- Co3Al4 [I4/mmm, #139]: r2SCAN meta-GGA (remark: doubtful) orbital magnetic moment μ_L of the most magnetic species 0.042 μ_B
- Co2FeSi [P4_2/mmc, #131]: SevenNet-l3i5 (machine-learned potential) volume 11.2 A^3/atom
- Zr2Hf2PtSe10 [P3m1, #156], +1.5% uniaxial strain along [11-20]: r²SCAN+rVV10 cell length a 3.761 angstrom, c 30.17 angstrom, mass per unit volume 6.785 g/cm³, mean distance to the closest neighbouring atom 2.642 angstrom, minimum first-shell coordination distance d_min of Se 2.519 angstrom, d_max from Se to its first coordination shell 2.697 angstrom
- MnPtRh2 [P4/mmm, #123], at 2.5 GPa: optB88-vdW net spin moment 0.77 μ_B/atom